DFT results

Sc2PCl in Fmmm, at 3 GPa by LDA -> N(E) within ~0.2 eV of EF 0.577 states/eV per atom
Pb3SSe2 in C2/m, +1.2% (001) biaxial strain by r2SCAN+rVV10 -> V/N 28.3 Å^3/atom
HfPtSi in F-43m, +2% (110) biaxial strain by PBE -> calculated band-gap energy 1.01 eV
ordered Sc0.5In0.5N in P4/mmm by r²SCAN -> E_form -1.00 eV atom⁻¹
NaSc2AgO4 in C2/m by PBE -> density ρ 4.700 g cm⁻³, mean distance to the closest neighbouring atom 2.182 Å, cell length a 11.65 Å, cell length b 3.226 Å, unit-cell parameter c 5.543 Å, conventional unit cell angle β 105.1 °
SnPbSSe, nanosheet, biaxial strain ε∥ = -1.5% by GLLB-SC -> electron effective mass m* 0.18 m₀
FeCoB2 in Pmn21, under uniaxial strain of -1.5% in the [010] direction by PBEsol -> net magnetization 0.25 μB per atom
PtAs2O6 in P-31m by PBEsol -> density ρ 7.643 g cm⁻³, mean distance to the closest neighbouring atom 1.917 Å, cell length a 4.942 Å, unit-cell parameter c 4.529 Å, mean distance d_avg of the 6 nearest atoms from the Pt site 2.172 Å
CSi2O6 in C2 by GW (G0W0@PBEsol) -> calculated smallest valence-to-conduction band gap at the same k-point 9.024 eV
Mg3SeTe2 in P3m1, +1% (0001) biaxial strain by GW (G0W0@PBE) -> calculated smallest valence-to-conduction band gap at the same k-point 3.106 eV
W5Ir in Cmmm, at 7.5 GPa by CHGNet 0.3.0 (machine-learned potential) -> V/N 15.6 Å^3/atom
Ga3Al3P5As in Pmm2 by LAK (remark: doubtful: it includes the strain energy of another functional's geometry) -> E_form -0.64 eV atom⁻¹
ZrHfGeN in R3m by PET-MAD-S 1.6 (machine-learned potential) -> c44 94.32 GPa, VRH Poisson's ratio 0.280, longitudinal sound velocity vl (polycrystalline) 5.441 km s⁻¹, isotropic aggregate VS 3.008 km s⁻¹, Debye temperature (elastic) 399.6 K
MnSiN2 in Pna21, spins alternating (001) planes by HSE06 -> calculated smallest valence-to-conduction band gap at the same k-point 3.699 eV, maximum atom-resolved spin moment 4.030 μB
ordered TlCl0.5I0.5 in P4/mmm by r²SCAN -> E_form -0.97 eV atom⁻¹
AuCu3Sn4 in C2/m, -0.8% (001) biaxial strain by CHGNet 0.3.0 (machine-learned potential) -> V/N 20.4 Å^3/atom
In3AlPAs3 in R3m, -0.75% (0001) biaxial strain by PBE+D3(BJ) -> directional harmonic mean hole mass ⟨1/mh*⟩⁻¹ 0.092 m₀
aluminum arsenide, -0.5% (001) biaxial strain by PBEsol (remark: doubtful) -> electron effective mass m* 0.31 m₀; vs experiment: unstrained AlAs (F-43m): electron mass 0.71 m_e (density-of-states, X minimum)
LaCoSb3 in C2/m by MACE-MPA-0 (machine-learned potential) -> E_form -0.40 eV atom⁻¹
24R-silicon carbide, (10-10) in-plane biaxial strain of +2.4%, no out-of-plane cell relaxation by MEAM (force field) -> E_strained − E_unstrained 19.69 meV/atom, average in-plane stress (tensile positive) 12.11 GPa
InGa3O6 in R3, -2.25% uniaxial strain along [0001] by GLLB-SC (remark: doubtful) -> directional harmonic mean hole mass ⟨1/mh*⟩⁻¹ 1.940 m₀
cubic cesium lead fluoride by AM05 (remark: doubtful: it includes the strain energy of another functional's geometry) -> E_form -2.44 eV atom⁻¹
ordered Sn0.5Si0.5C in P3m1, -0.75% (0001) biaxial strain by PBEsol -> εzz (z normal to the (0001) plane) 0.213 %
6H-cadmium iodide in P-3m1 by PET-OMAD-S+D3(BJ) (machine-learned potential) -> lowest zone-center optical phonon frequency (negative if imaginary) 18.19 cm^-1